Relaxed structures from a DFT study of interstitial H in amorphous In-Si oxide (In:Si = 5:1)

They can include metastable forms and reference structures, such as a clean host or a free molecule. Learned potentials proposed many of the starting structures, and made any amorphous part.

A periodic cell (HIn50O95Si10, charge -1), relaxed in r2SCAN:
156
Lattice="12.8257 0 0 0 12.8257 0 0 0 12.8257" pbc="T T T"
O 4.976 0.633 0.021
O 8.277 12.399 0.002
Si 4.159 1.99 0.136
In 10.025 5.582 0.234
O 8.102 6.387 0.209
O 12.479 3.627 0.333
O 4.487 7.872 0.303
In 3.172 9.791 0.269
In 6.601 4.927 0.452
In 12.566 7.96 0.634
In 10.277 12.372 0.6
O 2.664 1.76 0.743
O 10.786 1.5 0.813
In 6.941 11.055 0.774
O 4.915 3.171 1.061
O 0.496 6.056 1.211
O 2.306 11.493 1.212
O 10.536 7.614 1.251
O 3.009 5.067 1.395
In 8.253 8.022 1.612
O 0.51 0.7 1.959
Si 4.143 4.191 2.118
O 10.426 4.562 2.147
In 11.869 2.534 2.204
O 7.704 4.276 2.156
O 0.109 9.307 2.196
In 0.224 11.448 2.247
O 8.337 10.05 2.267
O 5.699 11.204 2.318
O 3.334 9.341 2.371
O 10.97 11.686 2.433
O 5.3 5.309 2.527
In 4.513 7.553 2.531
O 6.417 8.14 2.6
In 2.102 1.733 2.869
Si 9.043 4.879 2.919
O 0.79 3.372 2.995
In 1.409 5.339 2.973
O 8.904 6.515 3.033
In 3.735 11.42 2.96
O 3.614 3.384 3.4
O 2.715 6.967 3.415
In 10.863 7.36 3.372
O 3.78 0.604 3.484
In 1.602 8.886 3.544
In 9.623 10.886 3.734
O 12.792 6.793 3.803
In 6.555 9.89 3.781
O 10.897 2.009 3.912
O 1.614 11.183 3.888
In 6.611 4.553 4.067
O 8.723 4.351 4.421
O 10.322 9.047 4.432
O 4.675 10.407 4.65
O 7.753 11.322 4.668
In 4.33 1.892 5.046
O 4.888 7.495 5.011
O 1.934 1.452 5.183
O 1.707 5.147 5.214
O 6.045 3.058 5.287
O 7.454 8.29 5.257
Si 11.243 2.315 5.421
O 10.532 6.369 5.396
O 12.3 3.564 5.622
In 12.514 5.762 5.644
In 2.953 6.862 5.559
O 1.806 8.631 5.562
O 10.131 11.899 5.572
In 1.506 12.3 5.66
O 6.604 5.758 5.865
Si 6.262 7.383 5.875
O 11.936 0.945 6.109
In 1.537 3.269 6.131
In 9.471 8.297 6.174
O 9.931 2.779 6.271
O 12.651 11.23 6.293
In 9.36 4.915 6.38
In 4.645 11.366 6.387
Si 11.399 12.263 6.483
O 4.941 0.588 6.563
O 3.649 3.284 6.619
In 8.211 11.766 6.59
O 2.697 11.278 7.01
In 0.512 9.069 7.066
In 5.822 4.03 7.175
O 0.294 6.832 7.282
O 11.304 8.834 7.443
O 8.724 9.862 7.43
O 3.246 6.458 7.523
O 6.122 7.865 7.451
O 9.188 6.761 7.646
O 6.301 11.223 7.62
O 7.937 4.085 7.695
O 8.05 0.591 7.837
O 10.823 12.187 8.014
In 9.122 2.333 8.128
O 0.673 3.859 8.072
O 11.025 4.815 8.205
In 5.996 0.52 8.433
In 3.325 2.15 8.446
O 0.878 0.044 8.514
H 1.372 0.897 8.529
O 11.272 2.192 8.64
In 11.293 6.926 8.695
In 6.982 9.572 8.728
O 5.425 2.62 8.777
Si 12.015 3.656 8.79
In 1.717 5.729 8.768
In 10.393 10.194 8.809
O 5.727 5.466 8.919
In 4.551 7.306 8.852
O 1.459 9.548 8.889
In 7.736 6.15 8.993
In 2.357 11.431 9.124
O 3.992 12.792 9.264
O 2.987 4.138 9.542
In 11.954 0.332 9.616
O 5.068 9.153 9.73
O 0.218 6.707 9.847
O 10.39 8.366 9.958
O 8.588 10.724 9.978
O 8.597 2.275 10.149
O 7.423 7.952 10.152
O 11.925 11.067 10.166
O 8.775 5.037 10.313
O 3.001 7.014 10.272
O 6.491 12.727 10.34
O 12.358 3.674 10.39
In 5.079 4.028 10.436
In 1.276 8.323 10.546
In 8.461 12.802 10.76
In 1.695 3.095 10.889
Si 8.449 3.64 11.035
O 10.478 0.509 11.087
In 4.66 12.22 11.215
O 0.536 1.331 11.261
In 9.018 9.045 11.281
O 2.56 11.459 11.293
O 3.829 2.626 11.491
O 6.932 3.61 11.648
In 5.803 8.525 11.631
O 12.535 9.139 11.749
Si 11.846 10.589 11.715
In 11.297 2.396 11.849
O 1.531 4.967 11.879
O 5.065 5.509 11.946
O 11.78 6.021 12.105
O 9.58 3.64 12.222
O 10.336 10.432 12.299
O 5.12 10.489 12.339
In 3.158 6.326 12.359
O 1.882 8.126 12.597
In 1.478 0.096 12.716
Si 0.149 5.108 12.742
O 7.527 9.153 12.687
O 12.499 11.669 12.762

A periodic cell (HIn50O95Si10, charge -1), relaxed in HSE06:
156
Lattice="12.8257 0 0 0 12.8257 0 0 0 12.8257" pbc="T T T"
O 8.304 12.378 0.023
Si 4.152 2.002 0.126
In 10.03 5.564 0.244
O 8.109 6.357 0.233
O 12.456 3.654 0.343
O 4.499 7.864 0.284
In 3.181 9.81 0.261
In 6.605 4.899 0.426
In 10.296 12.371 0.625
O 2.674 1.738 0.748
In 12.565 7.982 0.67
O 10.816 1.492 0.811
In 6.983 11.026 0.795
O 4.9 3.186 1.052
O 0.51 6.084 1.185
O 2.325 11.502 1.215
O 10.551 7.599 1.284
O 3.01 5.095 1.404
In 8.236 7.999 1.619
O 0.526 0.697 1.982
Si 4.135 4.203 2.115
O 10.376 4.553 2.138
In 11.893 2.519 2.206
O 7.661 4.262 2.157
O 0.172 9.321 2.209
O 8.351 10.017 2.269
O 5.743 11.232 2.323
In 0.241 11.457 2.251
O 3.39 9.371 2.357
O 10.982 11.66 2.442
O 5.285 5.314 2.547
In 4.505 7.548 2.504
O 6.397 8.159 2.599
In 2.115 1.745 2.866
Si 8.999 4.867 2.91
In 3.781 11.456 2.941
O 0.807 3.381 2.967
In 1.396 5.359 2.962
O 8.872 6.501 3.03
O 3.619 3.379 3.388
O 2.699 7.007 3.406
In 10.828 7.311 3.392
O 3.776 0.617 3.499
In 1.681 8.966 3.546
In 9.64 10.844 3.737
O 12.728 6.688 3.787
In 6.547 9.89 3.787
O 10.909 2.031 3.91
O 1.642 11.205 3.883
In 6.58 4.54 4.068
O 8.683 4.356 4.416
O 10.302 9.005 4.442
O 4.691 10.461 4.65
O 7.784 11.278 4.667
O 4.859 7.52 5.039
In 4.333 1.887 5.06
O 1.928 1.454 5.193
O 1.71 5.157 5.208
O 6.037 3.048 5.286
O 7.434 8.268 5.273
Si 11.251 2.325 5.42
O 10.514 6.35 5.419
O 12.321 3.558 5.619
In 12.502 5.743 5.647
In 2.93 6.872 5.553
O 1.756 8.619 5.551
O 10.137 11.874 5.575
In 1.519 12.303 5.656
O 6.543 5.746 5.859
Si 6.234 7.374 5.885
O 11.913 0.949 6.107
In 1.551 3.281 6.124
In 9.451 8.287 6.187
O 9.947 2.807 6.268
O 12.665 11.253 6.285
In 9.336 4.914 6.373
In 4.643 11.374 6.407
Si 11.401 12.262 6.478
O 4.958 0.582 6.56
O 3.654 3.298 6.601
In 8.211 11.754 6.579
O 2.699 11.292 7.006
In 0.507 9.044 7.085
In 5.829 4.01 7.173
O 0.264 6.827 7.272
O 8.724 9.858 7.436
O 3.197 6.521 7.529
O 6.114 7.849 7.464
O 11.303 8.839 7.451
O 9.165 6.754 7.647
O 6.313 11.204 7.606
O 7.931 4.069 7.672
O 8.028 0.608 7.767
O 10.834 12.178 8.011
In 9.118 2.324 8.105
O 0.666 3.883 8.057
O 11.025 4.826 8.232
In 5.997 0.518 8.433
In 3.293 2.176 8.431
O 0.885 0.028 8.579
H 1.384 0.871 8.587
O 11.272 2.198 8.633
In 11.287 6.927 8.699
In 6.978 9.559 8.715
O 5.399 2.618 8.771
Si 12.017 3.659 8.787
In 1.704 5.74 8.77
In 10.393 10.193 8.807
O 5.724 5.463 8.917
In 4.539 7.292 8.854
O 1.454 9.552 8.899
In 7.721 6.166 8.998
In 2.371 11.422 9.131
O 4.066 12.652 9.26
O 2.975 4.171 9.547
In 11.943 0.331 9.614
O 5.084 9.121 9.734
O 0.221 6.735 9.831
O 10.383 8.372 9.952
O 8.597 10.735 9.977
O 8.599 2.277 10.119
O 7.434 7.967 10.149
O 11.904 11.067 10.18
O 8.745 5.037 10.295
O 2.997 7.025 10.277
O 6.527 12.764 10.34
O 12.374 3.656 10.382
In 5.061 4.025 10.427
In 1.27 8.329 10.556
In 8.476 12.799 10.792
In 1.694 3.102 10.874
Si 8.448 3.635 11.008
O 10.481 0.533 11.077
In 4.697 12.214 11.214
O 0.551 1.346 11.289
In 9.022 9.068 11.268
O 2.578 11.467 11.307
O 3.806 2.644 11.491
O 6.933 3.601 11.626
In 5.81 8.544 11.631
Si 11.844 10.589 11.726
O 12.532 9.14 11.775
In 11.31 2.403 11.855
O 1.527 4.965 11.883
O 5.055 5.48 11.951
O 11.763 6.016 12.103
O 9.586 3.637 12.186
In 3.159 6.332 12.344
O 10.337 10.437 12.311
O 5.141 10.494 12.347
O 1.906 8.16 12.583
In 1.494 0.088 12.708
Si 0.143 5.122 12.734
O 7.542 9.137 12.682
O 4.981 0.659 12.814
O 12.505 11.668 12.766

A periodic cell (HIn50O95Si10, charge +1), relaxed in r2SCAN:
156
Lattice="12.8257 0 0 0 12.8257 0 0 0 12.8257" pbc="T T T"
O 5.1 0.611 0.029
Si 4.223 1.922 0.194
In 9.934 5.583 0.167
O 8.011 6.382 0.206
O 12.434 3.599 0.334
O 4.564 7.79 0.324
In 3.233 9.702 0.32
In 6.541 4.887 0.457
In 12.52 7.963 0.531
In 10.309 12.239 0.505
In 6.92 11.121 0.771
O 10.582 1.524 0.898
O 2.769 1.624 0.866
H 9.719 1.971 0.902
O 4.949 3.138 1.091
O 0.424 6.072 1.225
O 10.492 7.624 1.177
O 2.346 11.429 1.203
O 2.968 4.947 1.454
In 8.243 8.051 1.586
O 0.431 0.696 1.848
O 10.37 4.527 2.1
O 0.092 9.25 2.115
Si 4.119 4.091 2.176
O 7.645 4.308 2.176
In 0.218 11.395 2.199
In 11.862 2.586 2.271
O 8.329 10.103 2.257
O 5.677 11.25 2.336
O 3.324 9.238 2.39
O 10.966 11.688 2.376
O 5.219 5.254 2.619
In 4.547 7.5 2.615
O 6.436 8.147 2.617
In 2.017 1.656 2.894
Si 9.012 4.895 2.901
O 0.787 3.403 2.971
In 1.383 5.362 2.973
O 8.922 6.534 2.999
In 3.708 11.283 3.005
In 10.865 7.415 3.319
O 3.643 3.148 3.401
O 2.729 6.91 3.461
In 1.528 8.77 3.537
In 9.633 10.941 3.738
O 12.805 6.882 3.815
In 6.607 9.918 3.772
O 1.545 11.004 3.825
O 10.728 2.013 3.857
O 3.458 0.332 3.967
In 6.596 4.717 4.144
O 8.69 4.392 4.416
O 10.324 9.084 4.394
O 4.708 10.276 4.672
O 7.768 11.386 4.673
O 1.155 1.366 4.821
O 4.966 7.261 5.006
In 4.413 1.841 5.098
O 1.653 5.086 5.208
O 7.463 8.367 5.28
Si 11.047 2.362 5.373
O 5.754 3.385 5.433
O 10.518 6.439 5.391
O 12.058 3.667 5.511
In 1.623 12.315 5.453
In 2.959 6.785 5.598
O 1.902 8.616 5.577
O 10.177 11.811 5.639
In 12.495 5.825 5.653
In 1.24 3.126 5.896
Si 6.324 7.402 5.904
O 6.871 5.831 5.987
O 11.709 1.069 6.166
O 9.751 2.834 6.242
In 9.519 8.342 6.169
In 4.74 11.386 6.325
O 5.38 0.543 6.388
In 9.326 4.998 6.387
O 12.766 11.397 6.362
Si 11.43 12.329 6.505
O 3.1 2.546 6.584
In 8.211 11.768 6.615
In 0.586 9.128 7.043
O 2.789 11.519 6.959
In 5.996 4.147 7.336
O 0.39 6.858 7.27
O 6.059 7.922 7.441
O 11.385 8.882 7.42
O 8.761 9.867 7.446
O 3.387 6.167 7.503
O 9.239 6.809 7.698
O 6.31 11.204 7.669
O 0.641 3.805 7.946
O 8.039 4.136 7.862
O 8.14 0.541 7.965
O 10.925 12.242 8.065
In 9.183 2.319 8.153
O 11.057 4.861 8.223
In 6.033 0.565 8.414
In 3.087 1.919 8.52
O 1.271 0.632 8.733
O 11.263 2.233 8.68
O 5.31 2.646 8.695
In 1.724 5.605 8.704
In 11.361 6.975 8.688
In 6.998 9.537 8.716
Si 12.041 3.681 8.767
In 4.576 7.241 8.848
O 1.597 9.613 8.843
In 10.462 10.251 8.784
O 5.823 5.467 9.044
In 2.274 11.617 9.048
In 7.884 6.134 9.127
O 4.015 0.128 9.191
O 2.844 3.821 9.524
In 12.167 0.42 9.558
O 0.283 6.67 9.826
O 5.097 9.06 9.773
O 10.48 8.432 9.947
O 8.651 10.759 9.956
O 12.126 11.141 10.104
O 8.617 2.248 10.175
O 3.015 6.848 10.207
O 7.502 7.962 10.165
O 6.488 12.741 10.327
O 12.428 3.69 10.365
In 5.031 3.908 10.435
In 1.391 8.291 10.45
O 8.864 5.021 10.506
In 8.503 12.808 10.674
O 10.586 0.512 11.092
In 1.657 3.095 11.109
Si 8.444 3.577 11.101
In 9.061 9.083 11.248
O 2.598 11.638 11.21
In 4.674 12.239 11.198
O 0.507 1.384 11.428
O 3.783 2.525 11.554
O 6.91 3.561 11.65
Si 11.978 10.596 11.623
In 5.857 8.524 11.66
O 12.666 9.147 11.657
In 11.323 2.403 11.773
O 1.505 4.986 11.948
O 4.974 5.354 11.955
O 11.729 5.982 12.085
O 10.455 10.408 12.186
O 9.543 3.501 12.327
O 5.108 10.483 12.337
In 3.169 6.298 12.388
O 1.955 8.094 12.526
In 1.533 0.059 12.727
O 7.573 9.216 12.671
O 12.547 11.652 12.743
Si 0.094 5.107 12.771
O 8.319 12.4 12.769

A periodic cell (HIn50O95Si10, charge +1), relaxed in HSE06:
156
Lattice="12.8257 0 0 0 12.8257 0 0 0 12.8257" pbc="T T T"
O 5.115 0.656 0.001
Si 4.22 1.946 0.197
In 9.942 5.555 0.191
O 8.028 6.347 0.226
O 12.414 3.622 0.342
O 4.583 7.788 0.315
In 3.261 9.698 0.334
In 6.55 4.864 0.435
In 10.322 12.231 0.529
In 12.496 7.976 0.562
In 6.953 11.085 0.783
O 10.598 1.518 0.894
O 2.784 1.608 0.876
H 9.746 1.978 0.894
O 4.94 3.16 1.1
O 0.435 6.098 1.204
O 10.497 7.609 1.222
O 2.366 11.426 1.19
O 2.975 4.976 1.463
In 8.231 8.028 1.589
O 0.452 0.693 1.868
O 10.32 4.521 2.094
O 0.142 9.264 2.114
Si 4.113 4.11 2.189
O 7.603 4.295 2.183
In 0.238 11.4 2.195
In 11.898 2.555 2.265
O 8.341 10.075 2.254
O 5.698 11.248 2.323
O 3.359 9.255 2.397
O 10.98 11.666 2.386
In 4.547 7.498 2.624
O 6.424 8.166 2.611
O 5.202 5.264 2.663
In 2.037 1.667 2.9
O 0.803 3.409 2.943
Si 8.969 4.886 2.899
In 1.371 5.377 2.962
O 8.889 6.522 3.006
In 3.736 11.311 2.993
In 10.83 7.37 3.349
O 3.644 3.159 3.405
O 2.709 6.937 3.454
In 1.565 8.809 3.533
In 9.647 10.903 3.738
O 10.755 2.036 3.85
O 12.765 6.829 3.801
In 6.602 9.918 3.772
O 1.569 11.03 3.814
O 3.484 0.355 3.935
In 6.571 4.67 4.154
O 8.658 4.391 4.417
O 10.298 9.047 4.406
O 4.722 10.329 4.668
O 7.792 11.351 4.665
O 1.21 1.379 4.842
O 4.926 7.308 5.015
In 4.401 1.829 5.114
O 1.656 5.094 5.2
O 7.442 8.347 5.292
Si 11.07 2.366 5.368
O 5.758 3.344 5.449
O 10.51 6.417 5.407
O 12.09 3.658 5.515
In 1.611 12.312 5.453
In 12.493 5.817 5.646
In 2.935 6.798 5.591
O 1.855 8.609 5.571
O 10.176 11.794 5.638
In 1.264 3.143 5.909
Si 6.291 7.395 5.902
O 6.795 5.814 5.972
O 11.707 1.056 6.143
O 9.783 2.849 6.238
In 9.495 8.33 6.182
In 4.726 11.389 6.342
O 12.763 11.396 6.339
O 5.351 0.535 6.407
In 9.325 4.987 6.382
Si 11.43 12.32 6.492
O 3.106 2.551 6.603
In 8.209 11.753 6.601
O 2.782 11.542 6.963
In 0.576 9.101 7.067
In 6.016 4.119 7.339
O 0.357 6.854 7.261
O 6.041 7.907 7.443
O 11.378 8.884 7.427
O 3.334 6.218 7.506
O 8.754 9.863 7.452
O 9.216 6.798 7.691
O 6.31 11.187 7.658
O 8.046 4.121 7.834
O 8.118 0.564 7.881
O 0.632 3.831 7.949
In 9.187 2.307 8.133
O 10.944 12.234 8.057
O 11.055 4.876 8.249
In 6.044 0.563 8.41
In 3.097 1.913 8.527
O 11.263 2.241 8.672
O 5.319 2.646 8.706
In 1.709 5.614 8.709
In 11.355 6.981 8.691
In 6.982 9.515 8.689
O 1.27 0.632 8.77
Si 12.037 3.689 8.771
In 4.566 7.22 8.848
In 10.463 10.255 8.781
O 1.583 9.628 8.855
O 5.821 5.457 9.029
In 7.873 6.14 9.124
In 2.28 11.63 9.055
O 4.027 0.137 9.19
O 2.835 3.805 9.518
In 12.159 0.419 9.555
O 0.285 6.7 9.81
O 5.104 9.026 9.77
O 10.475 8.441 9.941
O 8.68 10.786 9.955
O 8.599 2.231 10.149
O 7.512 7.978 10.146
O 12.112 11.142 10.121
O 3.009 6.839 10.204
O 6.506 12.729 10.312
O 12.428 3.681 10.364
In 5.027 3.905 10.434
O 8.825 5 10.479
In 1.392 8.299 10.459
In 8.509 12.807 10.708
O 10.592 0.534 11.08
In 1.655 3.107 11.106
Si 8.437 3.557 11.079
In 9.06 9.111 11.227
O 2.623 11.685 11.2
In 4.693 12.26 11.203
O 0.522 1.404 11.458
O 3.767 2.562 11.571
O 6.909 3.542 11.643
Si 11.977 10.596 11.636
In 5.857 8.544 11.654
O 12.668 9.148 11.69
In 11.34 2.405 11.775
O 1.503 4.988 11.954
O 4.977 5.342 11.953
O 11.711 5.982 12.094
O 10.458 10.407 12.204
O 9.548 3.487 12.292
O 5.119 10.492 12.331
In 3.18 6.309 12.374
O 1.998 8.123 12.498
In 1.55 0.059 12.724
O 7.584 9.193 12.661
O 12.55 11.659 12.748
Si 0.09 5.121 12.767
O 8.339 12.376 12.787

A periodic cell (HIn50O95Si10, charge +1), relaxed in r2SCAN:
156
Lattice="12.8257 0 0 0 12.8257 0 0 0 12.8257" pbc="T T T"
O 5.064 0.614 0.024
In 9.926 5.615 0.098
Si 4.207 1.941 0.178
O 8 6.394 0.197
O 12.446 3.7 0.285
O 4.579 7.795 0.306
In 3.283 9.68 0.303
In 6.536 4.886 0.43
In 10.328 12.428 0.381
In 12.486 7.987 0.52
In 6.927 11.14 0.747
O 10.838 1.505 0.82
O 2.746 1.676 0.843
O 4.949 3.148 1.08
O 0.457 6.131 1.191
O 10.469 7.639 1.182
O 2.415 11.402 1.159
O 2.952 4.942 1.418
In 8.233 8.055 1.577
O 0.544 0.552 1.862
O 10.363 4.591 2.106
O 0.03 9.264 2.138
In 0.338 11.342 2.144
In 11.689 2.763 2.193
Si 4.097 4.093 2.157
O 7.624 4.346 2.168
O 8.356 10.109 2.264
O 5.682 11.227 2.315
O 3.312 9.208 2.383
O 10.93 11.951 2.521
O 5.189 5.253 2.621
In 4.541 7.482 2.618
O 6.425 8.153 2.6
H 11.008 0.033 2.903
In 1.964 1.679 2.88
O 0.692 3.398 2.911
Si 8.985 4.931 2.892
In 1.364 5.336 2.939
O 8.896 6.563 3.014
In 3.712 11.273 2.99
In 10.856 7.403 3.313
O 3.596 3.153 3.377
O 2.717 6.876 3.45
In 1.521 8.734 3.531
O 10.8 1.848 3.825
O 12.799 6.875 3.791
In 6.581 9.906 3.766
In 9.567 10.894 3.79
O 1.577 10.954 3.824
O 3.44 0.319 3.961
In 6.581 4.697 4.129
O 8.691 4.385 4.395
O 10.348 9.082 4.401
O 4.696 10.274 4.663
O 7.724 11.375 4.702
O 1.16 1.368 4.822
O 4.952 7.276 4.995
In 4.377 1.837 5.086
O 1.629 5.056 5.18
Si 11.052 2.3 5.341
O 7.463 8.358 5.262
O 5.729 3.373 5.411
O 10.515 6.426 5.372
In 1.627 12.305 5.424
O 12.023 3.636 5.458
In 12.49 5.808 5.633
In 2.947 6.752 5.582
O 1.893 8.583 5.569
O 10.161 11.828 5.625
In 1.211 3.111 5.911
Si 6.318 7.397 5.886
O 6.85 5.822 5.959
O 11.733 1.039 6.165
O 9.734 2.769 6.184
In 9.512 8.328 6.169
In 4.736 11.395 6.309
O 12.76 11.361 6.313
O 5.383 0.55 6.368
In 9.346 4.965 6.368
Si 11.437 12.303 6.493
O 3.088 2.558 6.582
In 8.197 11.772 6.637
O 2.784 11.516 6.941
In 0.576 9.113 7.027
In 5.985 4.146 7.311
O 0.376 6.842 7.25
O 6.074 7.908 7.43
O 11.373 8.87 7.415
O 8.757 9.866 7.435
O 3.38 6.148 7.485
O 9.236 6.802 7.677
O 6.296 11.208 7.666
O 8.035 4.124 7.816
O 0.619 3.811 7.928
O 8.135 0.533 7.996
In 9.181 2.319 8.127
O 10.938 12.216 8.05
O 11.037 4.852 8.192
In 6.005 0.583 8.398
In 3.055 1.932 8.52
O 11.257 2.226 8.633
O 1.247 0.632 8.691
O 5.295 2.66 8.677
In 1.712 5.608 8.7
In 11.341 6.972 8.681
In 6.991 9.544 8.711
Si 12.021 3.675 8.754
In 4.562 7.245 8.82
O 1.569 9.625 8.826
In 10.462 10.249 8.784
O 5.814 5.472 9.018
In 2.26 11.628 9.026
In 7.857 6.164 9.092
O 3.994 0.145 9.169
O 2.816 3.828 9.519
In 12.16 0.437 9.553
O 0.268 6.689 9.803
O 5.093 9.054 9.754
O 10.464 8.441 9.95
O 8.642 10.77 9.94
O 12.108 11.155 10.123
O 8.62 2.285 10.151
O 3.002 6.867 10.176
O 7.508 7.984 10.162
O 12.396 3.687 10.35
O 6.459 12.768 10.311
In 5.026 3.918 10.416
In 1.376 8.309 10.436
O 8.847 5.063 10.464
In 8.475 0.009 10.621
O 10.552 0.513 11.029
In 1.63 3.116 11.122
Si 8.45 3.615 11.073
O 2.588 11.655 11.181
In 4.655 12.249 11.183
In 9.066 9.131 11.258
O 0.517 1.383 11.403
O 3.782 2.547 11.536
O 6.911 3.587 11.617
In 5.875 8.522 11.637
O 12.634 9.149 11.649
Si 11.967 10.608 11.639
In 11.298 2.402 11.823
O 1.505 5.048 11.884
O 4.971 5.37 11.931
O 11.736 6.087 12.068
O 10.451 10.458 12.242
O 9.55 3.581 12.291
O 5.132 10.489 12.302
In 3.172 6.322 12.359
O 1.963 8.125 12.495
In 1.548 0.073 12.72
Si 0.106 5.188 12.722
O 7.577 9.225 12.678
O 8.309 12.391 12.718
O 12.569 11.633 12.766

A periodic cell (HIn50O95Si10, charge +1), relaxed in HSE06:
156
Lattice="12.8257 0 0 0 12.8257 0 0 0 12.8257" pbc="T T T"
In 9.935 5.579 0.118
Si 4.207 1.967 0.181
O 8.02 6.353 0.22
O 12.402 3.75 0.295
O 4.612 7.788 0.296
In 3.327 9.67 0.319
In 6.545 4.859 0.409
In 10.358 12.434 0.385
In 12.441 7.999 0.545
O 10.869 1.508 0.825
In 6.968 11.106 0.765
O 2.764 1.664 0.855
O 4.942 3.171 1.091
O 2.448 11.39 1.144
O 0.475 6.17 1.166
O 10.464 7.626 1.229
O 2.957 4.965 1.429
In 8.222 8.031 1.58
O 0.583 0.523 1.863
O 10.311 4.574 2.105
O 0.078 9.268 2.135
In 0.379 11.332 2.126
In 11.669 2.792 2.197
Si 4.087 4.105 2.173
O 7.582 4.333 2.177
O 8.363 10.08 2.266
O 5.702 11.222 2.302
O 3.349 9.214 2.391
O 10.933 11.933 2.519
In 4.544 7.475 2.633
O 6.417 8.163 2.6
O 5.165 5.256 2.676
H 11.015 0.006 2.903
In 1.957 1.692 2.88
O 0.686 3.409 2.877
Si 8.939 4.921 2.895
In 1.35 5.349 2.924
O 8.869 6.548 3.021
In 3.738 11.296 2.979
In 10.821 7.368 3.347
O 3.585 3.153 3.377
O 2.698 6.895 3.447
In 1.556 8.761 3.525
O 10.807 1.873 3.826
O 12.759 6.825 3.776
In 6.577 9.903 3.767
In 9.578 10.868 3.786
O 1.605 10.964 3.813
O 3.445 0.331 3.943
In 6.554 4.651 4.144
O 8.655 4.385 4.401
O 10.317 9.052 4.414
O 4.712 10.322 4.66
O 7.745 11.343 4.693
O 1.191 1.381 4.834
O 4.915 7.319 5.006
In 4.358 1.822 5.098
O 1.629 5.06 5.173
Si 11.069 2.308 5.34
O 7.444 8.338 5.276
O 5.722 3.336 5.429
O 10.507 6.407 5.389
In 1.621 12.305 5.411
O 12.05 3.633 5.46
In 12.489 5.804 5.626
In 2.924 6.76 5.575
O 1.844 8.569 5.562
O 10.161 11.813 5.623
In 1.226 3.124 5.921
O 6.775 5.806 5.949
Si 6.287 7.389 5.886
O 11.726 1.034 6.152
O 9.764 2.792 6.188
In 9.488 8.32 6.183
In 4.721 11.399 6.324
O 12.76 11.368 6.287
O 5.356 0.542 6.381
In 9.348 4.958 6.37
Si 11.438 12.298 6.481
O 3.082 2.549 6.597
In 8.193 11.758 6.621
O 2.775 11.541 6.942
In 0.567 9.094 7.047
O 0.343 6.839 7.244
In 6.006 4.119 7.315
O 6.056 7.895 7.433
O 11.368 8.875 7.421
O 8.75 9.864 7.442
O 3.331 6.192 7.485
O 9.216 6.795 7.673
O 6.295 11.191 7.653
O 8.042 4.109 7.791
O 8.114 0.554 7.912
O 0.607 3.832 7.93
O 10.96 12.209 8.043
In 9.183 2.307 8.112
O 11.034 4.867 8.22
In 6.016 0.582 8.391
In 3.063 1.924 8.524
O 11.253 2.235 8.64
O 1.248 0.633 8.732
O 5.304 2.66 8.685
In 1.698 5.614 8.7
In 11.34 6.98 8.683
In 6.976 9.526 8.687
Si 12.015 3.685 8.762
In 4.554 7.224 8.818
O 1.562 9.639 8.834
In 10.463 10.254 8.779
O 5.814 5.463 9.004
In 2.267 11.642 9.031
In 7.846 6.174 9.09
O 4.009 0.153 9.163
O 2.806 3.812 9.508
In 12.154 0.436 9.554
O 0.274 6.717 9.788
O 5.101 9.02 9.75
O 10.465 8.453 9.944
O 8.669 10.796 9.94
O 8.604 2.264 10.13
O 7.52 8.003 10.146
O 12.099 11.154 10.134
O 2.998 6.848 10.166
O 6.478 12.755 10.292
O 12.399 3.685 10.354
In 5.025 3.913 10.414
O 8.806 5.042 10.436
In 1.386 8.315 10.44
In 8.478 0.007 10.663
O 10.559 0.528 11.036
In 1.63 3.131 11.113
Si 8.444 3.596 11.05
In 9.071 9.159 11.238
O 2.615 11.712 11.169
In 4.677 12.27 11.19
O 0.53 1.408 11.433
O 3.767 2.587 11.553
O 6.911 3.563 11.611
In 5.884 8.542 11.629
Si 11.974 10.604 11.646
O 12.649 9.149 11.68
In 11.322 2.405 11.833
O 1.503 5.05 11.89
O 4.976 5.354 11.93
O 11.718 6.111 12.081
O 9.559 3.572 12.251
In 3.188 6.332 12.341
O 5.155 10.499 12.295
O 10.463 10.456 12.254
O 2.028 8.155 12.453
In 1.57 0.077 12.72
Si 0.102 5.216 12.714
O 7.596 9.202 12.669
O 8.337 12.371 12.741
O 5.083 0.662 12.82
O 12.581 11.636 12.763
